α-Al2O3 (R-3c), F on O's site next to Mg on Al's site by DFT-HSE06 => pairing energy for F_O^+ + Mg_Al^0 -> (F_O-Mg_Al)^+ (energy cost of separating the pair) 0.38 eV, pairing energy for F_O^+ + Mg_Al^- -> (F_O-Mg_Al)^0 (energy cost of separating the pair) 0.78 eV, pairing energy for F_O^- + Mg_Al^- -> (F_O-Mg_Al)^2- (energy cost of separating the pair) -0.12 eV
ZrNi4Sn (F-43m), neutral Sn vacancy, Sn-rich by DFT-r2SCAN => formation energy of the unrelaxed defect 2.41 eV, total magnetic moment change ΔM -2.5 Bohr magnetons
Cu2CdSiSe3S (Cm, monoclinic), F_Se center, site 2a at 0.64 0 0.22 by DFT-HSE06 => (+/0) level relative to the valence band maximum 1.66 eV, (+/0) level's depth below the conduction band minimum 0.02 eV
c-indium sesquioxide, O_i center by DD-RSH-CAM => zero-phonon line (ZPL) for hole capture at q = 0 1.87 eV, lattice reorganization energy λ (h⁺ capture, initial q = 0) 1.45 eV, mean energy of the phonons coupled to hole capture by a centre of charge 0 68 meV, Huang–Rhys factor (lower bound) for hole capture in the 0 charge state 21.3, classical hole capture barrier (q = 0) 0.03 eV
germanous oxide (Pca21, orthorhombic), Li_Ge center by r2SCAN+rVV10 with HSE06 band edges => (0/-) level relative to the valence band maximum 0.14 eV, (0/-) level's depth below the conduction band minimum 2.57 eV
palmierite-type strontium orthovanadate, (01-15) face, outermost layer O, subsurface 2 O, from the bulk band edges by DFT-HSE06 => electron affinity χ 2.23 eV
Y3MoO7 (C2221), neutral Mo vacancy, Mo-rich by r2SCAN+U (remark: Another defect let the crystal relax to a form that is 6 meV per atom lower, so the crystal is unstable at 0 K, and these numbers are for the undistorted form) => E_form 6.56 eV
Sn3Se4 (C2/m), (001) surface, ending in Se over Sn by r2SCAN+rVV10 => workfunction 5.20 eV
cubic scandium(III) oxide, N_O center by DFT-HSE06 (remark: further charges may be stable) => E_ZPL (electron capture, initial charge 0) 3.50 eV, relaxation energy E_rel (electron capture, initial charge 0) 1.10 eV, mean phonon energy ħω for electron capture at q = 0 63 meV, lower bound on the Huang–Rhys factor S for electron capture in charge state 0 17.3, classical CC-diagram barrier to nonradiative electron trapping by a defect of charge 0 1.32 eV, emission maximum assuming radiative electron capture by a center of charge 0 2.40 eV
disilicon dinitride oxide (Cmc21, orthorhombic), Al_Si center by DFT-r2SCAN => (0/-) level relative to the valence band maximum 0.36 eV
lead sulphide (Pnma, orthorhombic), (011) face, outermost layer S, subsurface Pb by r2SCAN+rVV10 => ESS − EV (filled surface states) 0.31 eV, isotropic surface stress f (tensile positive) 0.1 N/m
Magnéli phase V5O9 by DFT-r2SCAN => net magnetization 0.50 μB per atom